compound  case  theory  remark  E_c,int from the path's maximum slope, forward direction [MV/cm]  intrinsic coercive field from the maximum slope of the switching path, backward [MV/cm]
HfO2 (polar orthorhombic Pca2₁) doped with Al on 6.25% of the cation sublattice and charge-balanced by vacancies on 1.56% of O sites  0% biaxially strained (001) film, disorder represented by a single Hf30Al2O63 SQS, concerted polarization flip via Pbcm as the oxygens pass between cations from one side of their plane to the other  r2SCAN  the same calculation in r2SCAN+rVV10 missed its lab check; real films switch at far lower fields  20.2  16.8
HfO2 (Pca2₁) doped with Ce at 6.25% of the cation sublattice  (111)-oriented film at +2% epitaxial strain, biaxial, one Hf30Ce2O64 special quasirandom structure, uniform switching in which polar layers become spacers and vice versa  r2SCAN  the same calculation in r2SCAN+rVV10 missed its lab check; another path to the same state is lower; real films switch at far lower fields  9.8  9.8
HfO2 (polar orthorhombic Pca2₁) doped with Bi on 6.25% of the cation sublattice and charge-balanced by vacancies on 1.56% of O sites  zero external stress, single Hf30Bi2O63 SQS cell, concerted ferroelectric switching by O migration across the cation layers via Pbcm  r2SCAN  the same calculation in r2SCAN+rVV10 missed its lab check; real films switch at far lower fields  19.6  17.4
Ti-substituted wurtzite Zn0.67Mg0.33O (cation-site fraction 2.08%) with compensating cation vacancies (cation-site fraction 2.08%)  σ = 0, Zn30Mg16TiO48 SQS (one configuration), homogeneous P reversal, wurtzite → h-BN-like → inverted wurtzite  PBEsol  the same calculation in r2SCAN+rVV10 missed its lab check; real films switch at far lower fields  9.8  5.7
wurtzite Al0.75Sc0.25N with La on 8.33% of the cation sites  (0001) film at +2% biaxial strain, one quasi-random Al32Sc12La4N48 cell, uniform polarization reversal through the layered hexagonal structure  PBEsol  the same calculation in r2SCAN+rVV10 missed its lab check; real films switch at far lower fields  18.0  16.8
ZrO2 (Pca2₁) doped with Ti at 6.25% of the cation sublattice  +2% biaxially strained (001) film, disorder represented by a single Zr30Ti2O64 SQS, concerted polarization flip via Pbcm as the oxygens pass between cations from one side of their plane to the other  PBEsol  the same calculation in r2SCAN+rVV10 missed its lab check; real films switch at far lower fields  13.6  13.6
polar orthorhombic (Pca21) HfO2 with Nb on 3.12% of the cation sites and N on 1.56% of the anion sites  stress-free, one quasi-random Hf31NbO63N cell, uniform polarization reversal through the tetragonal structure  PBEsol  the same calculation in r2SCAN+rVV10 missed its lab check; real films switch at far lower fields  20.2  20.8
polar orthorhombic (Pca21) Hf0.5Zr0.5O2 with Nb on 6.25% of the cation sites and N on 3.12% of the anion sites  zero external stress, single Hf15Zr15Nb2O62N2 SQS cell, concerted ferroelectric switching by O migration across the cation layers via Pbcm  r2SCAN+rVV10  this method missed its lab check; real films switch at far lower fields  15.4  15.0